[HSE06-D3(BJ)//r2SCAN+rVV10 with a ωB97M-V cluster correction] α-cristobalite SiO2(101) with 4.9 single silanols per nm², etch step (*O)3SiH + H2O(g) → (*O)3Si(OH) + H2(g) (H2O replacing H), 1.63 nm² cell (remark: r2SCAN+rVV10 missed its lab check on barriers): ΔE‡ relative to the adsorbed reactants = 2.02 eV, ΔE_TS vs. isolated reactants = 1.31 eV, reverse barrier height measured from the adsorbed product state = 2.47 eV
[HSE06-D3(BJ)//r2SCAN+rVV10] Si(001)-(2×1):H surface with SB steps of the rebonded type, bare only at the reaction site, reaction GeCl2(g) → GeCl2* (addition to dangling bonds; the Ge atom bridges the two sites) at the two atoms of the upper terrace's last dimer (bare Si and bare Si), 4.73 nm² supercell (remark: r2SCAN+rVV10 missed its lab check on barriers; a lower path may exist): forward reaction barrier from the adsorbed state = 0.35 eV, energy of the transition state above the separated reactants = -1.13 eV, reverse activation barrier E_a(rev) = 0.82 eV